Compound; Symmetry; System; Method; Result; observed
Al₃Ni₂; P4/mmm, No. 123; -; vdW-DF-cx; density of states within about 0.2 eV of the Fermi level 0.418 states/eV per atom; -
Ag₃Zn₂; R3̄m, No. 166; -; PET-MAD-S 1.6 (machine-learned potential); bulk modulus 87 GPa; -
Ti₄CN₃; Cmmm, No. 65; +0.5% biaxial strain in the (100) plane; AM05; calculated band gap 0.00 eV; -
RhCo3; Pm-3m; -; DFT-PBE; formation energy 0.05 eV per atom; -
tetragonal BaFe₂As₂; -; +2.4% biaxial strain in the (001) plane; DFT-PBEsol; "lattice constant a 4.012 Å; lattice constant c 12.02 Å; density 6.848 g/cm³; mean distance to the nearest neighbour 2.528 Å; shortest distance from As to its first shell of neighbours 2.313 Å; longest distance from As to its first shell of neighbours 2.313 Å"; unstrained BaFe2As2 (ThCr2Si2 type, I4/mmm): a = 3.962, c = 13.017 Å (298 K)
FeMnO₃; R3̄, No. 148; -; PBE+rVV10L; "density of states within about 0.2 eV of the Fermi level 0.377 states/eV per atom; spin polarisation near the Fermi level -99.99 %; largest spin moment on one atom 3.550 μB"; -
Rb₄TiPtH₁₂; P3̄m1, No. 164; -; PET-MAD-S 1.6+D3(BJ) (machine-learned potential); "elastic constant C44 14.68 GPa; Poisson's ratio (Hill average) 0.178; longitudinal speed of sound in a polycrystal 3.207 km/s; transverse speed of sound in a polycrystal 2.007 km/s; elastic Debye temperature 265.4 K"; -
Na₃MnCPO₇; P2₁/m, No. 11; +1.6% uniaxial strain along [010]; DFT-PBEsol; "largest spin moment on one atom 4.377 μB; energy relative to the unstrained cell 0.659 meV/atom; uniaxial stress, positive in tension 1.249 GPa"; -
B2 CsI; -; at 1.5 GPa; DFT-r2SCAN; melting point 1389 K; CsI (Pm-3m) at ambient pressure: melting point = 899 K (ice calorimetry)
VTaNb₂N₄; P4/mmm, No. 123; -; DFT-PBEsol; formation energy -1.15 eV per atom; -
HfTiZr₂O₈; P4̄2m, No. 111; +3% uniaxial strain along [001]; DFT-PBE; "lattice constant a 5.058 Å; lattice constant c 5.241 Å; density 6.647 g/cm³; mean distance to the nearest neighbour 2.006 Å; shortest distance from O to its first shell of neighbours 1.874 Å; mean transverse strain -0.838 %"; -
fluorite CdF₂; -; -; DFT-PBE; "shear modulus (Hill average) 27.05 GPa; Young's modulus (Hill average) 74.03 GPa; elastic constant C11 163.2 GPa; elastic constant C12 59.11 GPa; elastic constant C44 16.90 GPa"; shear modulus = 33.01 GPa (fluorite, 295 K, Hill average of single-crystal constants, ultrasonic pulse), C11 = 184 GPa (cubic), C12 = 66.2 GPa (fluorite, single crystal, 295 K), C44 = 21.7 GPa (fluorite, single crystal, 300 K, ultrasonic)
HfP2S6; Fdd2; -; TPSS; hole mass (harmonic mean over directions) 1.635 m_e; -
Na₄MnN₂S; P4/mmm, No. 123; at 6 GPa; DFT-PBEsol; density of states within about 0.2 eV of the Fermi level 0.210 states/eV per atom; -
TiMoN₂; P6̄m2, No. 187; -0.8% biaxial strain in the (0001) plane; DFT-PBE; volume 9.8 Å³ per atom; -
Cd₂SeTe; P4/nmm, No. 129; started as P4/nmm; rev-vdW-DF2; formation energy -0.36 eV per atom; -